crystal, system, theory, remark, result
"Ge-N cleavage by F⁻(aq) in Ge(OH)3-NHGe(OH)3 (oxidized Ge nitride surface, cluster model)", "1 M etchant, 3 more waters treated explicitly, associative channel", PBE0-D3(BJ)/SMD//B3LYP-D4, this method missed its lab check, Gibbs energy change ΔG for forming the prereaction complex from the separated reactants at 25 °C 5.1 kJ mol⁻¹; free energy of the Ge–F bond-forming transition state TS1 relative to the isolated reactants at 25 °C 19.5 kJ mol⁻¹; Gibbs energy change from the separated reactants to the first intermediate (adduct) at 25 °C 4.0 kJ mol⁻¹; free energy of the hydrogen-transfer transition state TS2 with respect to the isolated reactants at 25 °C 45.0 kJ mol⁻¹; free energy of intermediate 2 (an adduct) with respect to the isolated reactants at 25 °C 14.6 kJ mol⁻¹; Gibbs free energy change for forming the third intermediate (adduct) from the isolated reactants at 25 °C 24.1 kJ mol⁻¹
scission by HF(aq) with HCl(aq) of the Si–N bond in the Si(NH2)3-NHSiH3 cluster model of SiN_x, "1 M pre-complexed etchant, +3 explicit H2O, associative route", LC-ωPBE-D3(BJ)/SMD//B3LYP-D4, this method missed its lab check, "Gibbs energy change ΔG for forming the prereaction complex from the separated reactants at 25 °C -44.1 kJ mol⁻¹; free energy of the Si–F bond-forming transition state TS1 relative to the isolated reactants at 25 °C -29.0 kJ mol⁻¹; Gibbs energy change from the separated reactants to the first intermediate (adduct) at 25 °C -121.2 kJ mol⁻¹; Gibbs free energy of TS2 (Si–O bond formation) relative to the separated reactants at 25 °C -60.7 kJ mol⁻¹; free energy of intermediate 2 (an adduct) with respect to the isolated reactants at 25 °C -74.6 kJ mol⁻¹; ΔG(TS3, 2 H transfers) vs. separated reactants at 25 °C -75.0 kJ mol⁻¹"
the aqueous oxidation of the Si-Ge bond of SiH2(GeH3)-GeH3 (a cluster model of SiGe) by H2O2 with F⁻, "3 further explicit waters, etchant at 1 mol/L, its parts already together, multistep oxidation", PBE0-D3(BJ)/SMD//B3LYP-D4, this method missed its lab check, "Gibbs energy change ΔG for forming the prereaction complex from the separated reactants at 25 °C 20.5 kJ mol⁻¹; ΔG at 25 °C from the separated reactants to the first transition state (Si–O bond formation with hydrogen transfer) 71.2 kJ mol⁻¹; free energy ΔG of the reaction intermediate referenced to infinitely separated reactants (adduct, 25 °C) 69.5 kJ mol⁻¹; relative Gibbs energy of TS2 at 25 °C (forming Ge–O, breaking Si–Ge and O–O, transferring H, separated reactants = 0) 94.0 kJ mol⁻¹; Gibbs free energy of the product complex relative to the separated reactants at 25 °C -382.3 kJ mol⁻¹"
aqueous cleavage of the In-O bond of [In(OH)3-OSi(OH)3]⁻ (a cluster model of a silicate of In) by HF with H3O⁺, "3 additional explicit water molecules, 1 M preassociated etchant, incoming ligand binds to the metal first", LC-ωPBE-D3(BJ)/SMD//B3LYP-D4, "this method missed its lab check; includes the metal's uptake of water; the metal may hold too few waters; forms with a further bridge, which can be much lower, were left out", "Gibbs energy change ΔG for forming the prereaction complex from the separated reactants at 25 °C -79.4 kJ mol⁻¹; free energy of the In–F bond-forming transition state TS1 relative to the isolated reactants at 25 °C -60.7 kJ mol⁻¹; free-energy difference at 25 °C (first intermediate, with the bond intact and a non-water entering group attached to the metal, minus separated reactants) -97.1 kJ mol⁻¹; free energy of the second transition state (2 hydrogen transfers) with respect to the isolated reactants at 25 °C -73.8 kJ mol⁻¹; Gibbs free energy of the second intermediate (bond intact, new non-water ligand on the metal) relative to the separated reactants at 25 °C -76.3 kJ mol⁻¹; G_rel of the 3rd TS (In-O bond-breaking step, T = 25 °C, zero at isolated reactants) -64.7 kJ mol⁻¹"